## cubic Si (space group Fd3̄m), Mn interstitial at the 90° Shockley partial dislocation, Burgers vector 1/6⟨112⟩, line along ⟨110⟩, glide plane (111), core structure: glide set, with the double-period reconstruction, one defect per 15.4 Å of line
r2SCAN results
Mn nearest-neighbour distance at the dislocation core (q = +1): 2.41 angstrom
Löwdin atomic charge of Mn at the dislocation core (defect charge state +1): 0.87 e
m_Hirshfeld(Mn) at the dislocation core, q = +1: 3.51 Bohr magnetons
distance r from the core center, most stable site, charge state +1: 2.1 angstrom
excess Voronoi volume of its most stable site in the clean dislocation core, for charge state +1: 0.2 %